Computed values

Calculations on CuFeGaRhO5 [Cmc21] with r²SCAN+U+rVV10 (remark: the magnetic order is undecided) yield a total magnetic moment per atom of 0.00 μB per atom. Calculations on Ru₂WO₇ [P2₁/c, No. 14] with r²SCAN+rVV10 yield a volumetric mass density of 7.48 g/cm^3, a ΔE vs. competing phases of 46 meV per atom, an energy of cohesion of 5.80 eV/atom and a density of states at the Fermi level of 0.24 per eV per atom.